{"compound": "Ga₃Nb₃Ti₇Sb₃", "space_group": "P6̄2m", "method": "AM05", "density of states within about 0.4 eV of the Fermi energy [states/eV per atom]": 0.865}